CaTl2Sn (P4/mmm)
functional: r2SCAN meta-GGA
density of states within about 0.2 eV of the Fermi level: 0.497 states/eV per atom

TiNbN2 (P-6m2), uniaxially strained by +3% along [0001], zero transverse strain
functional: DFT (PBEsol)
density of states within about 0.2 eV of the Fermi level: 0.439 states/eV per atom
mean Fermi velocity: 3.629 10⁵ m/s
energy relative to the unstrained cell: 17.26 meV/atom
uniaxial stress, positive in tension: 18.52 GPa